Simulation summary

Within vdW-DF-cx, pyrite-type osmium disulfide (space group Pa-3) is found to have an enthalpy of formation of -0.49 eV atom⁻¹. In experiments on OsS2 (Pa-3), the formation enthalpy is -146.02 kJ/mol (298 K).